Within GGA-PBEsol, BaEuO2 (space group P4/nmm, #129) is found to have a f-electron excitation energy to the unoccupied bands in the Hubbard-I approximation of 1.2 eV.
Within GGA-PBEsol, LaGd2Al4 (space group Immm, #71) is found to have a f-electron excitation energy to the unoccupied bands in the Hubbard-I approximation of 7.6 eV.
Within GGA-PBEsol, rhombohedral holmium oxyfluoride is found to have a f-electron excitation energy to the unoccupied bands in the Hubbard-I approximation of 7.2 eV.
PuNiSi3 (space group I4mm, #107) was studied in GGA-PBEsol, where its f-electron excitation energy to the unoccupied bands in the Hubbard-I approximation equals 1.8 eV.